DFT results

At the rev-vdW-DF2 level, O3 adsorbed on a (111) iridium surface already carrying 1.2 ethylcyclopentadienyl ligands per square nanometer (surface cell area 1.61 nm²) (remark: an adsorbed state may be short-lived; it may split as it lands) shows a minimum adsorbate–surface O–Ir distance of 2.00 Å and a longest oxygen-oxygen bond length in the adsorbate of 1.45 Å.